compound	system	functional	remark	free-surface segregation energy from a substitutional site in bulk Al3Sc (negative if bound) (solute on the Al3Sc fracture surface) [eV]
Cl-for-Sc substitution at the Al3Sc(111)‖3C-SiC(111) (Si-terminated) coincidence interface	1 solute per 1.16 nm², 4:13 surface unit cell match, twist angle 13.9°, SiC strain 4.1% and 4.1%	r²SCAN	not checked against measurements; an idealized interface, with no sites tried inside the SiC; the conductor would break within itself first	-3.30
W replacing Sc at the coincidence-site interface joining the (111) face of Al3Sc to a graphene bilayer	one solute per 0.87 nm² of interface, 3:16 surface-cell match, rotation angle 30°, graphene under 1.8% and 1.8% in-plane strain	r²SCAN+rVV10	not checked against measurements; an idealized interface, with no sites tried inside the graphene	-1.09